First-principles data

## wurtzite GaN, calcium on the gallium site neighboring indium on the gallium site, charge +1, spin 1, about Cs symmetry, nucleus: Ga with 4 N at 1.92 to 1.96 Å, 1.96 Å from the atom with the most spin, mean of 2 alike
DD-PBE0 on HSE06 geometries results
remark: the isotropic part lacks core polarization
A_iso(⁶⁹Ga): -46.6 MHz
⁶⁹Ga anisotropic hyperfine parameter b (A∥ = a + 2b): 1.05 MHz

## beta-Ga2O3 (C2/m, #12), vanadium on the gallium site, charge +1, spin 1/2, on the Ga site with 6 O at a mean 2.00 Å, about Cs symmetry, nucleus: Ga with 6 O at 1.93 to 2.08 Å, 3.07 Å from the atom with the most spin, mean of 2 alike
r2SCAN on HSE06 geometries results
remark: the isotropic part lacks core polarization; in a test radical the isotropic part was over 25% off the all-electron value
A_iso(⁶⁹Ga): 109 MHz
⁶⁹Ga anisotropic hyperfine parameter b (A∥ = a + 2b): 2.25 MHz

## zinc-blende GaP (F-43m), Si on Ga's site next to Si on Ga's site, charge +1, spin 1/2, about C2v symmetry, nucleus: Ga with 4 P at 2.35 to 2.37 Å, 7.66 Å from the atom with the most spin, mean of 2 alike
HSE06 results
remark: rough, as it's sensitive to the k-mesh; the isotropic part lacks core polarization
A_iso(⁶⁹Ga): 85.1 MHz
⁶⁹Ga anisotropic hyperfine parameter b (A∥ = a + 2b): 2.51 MHz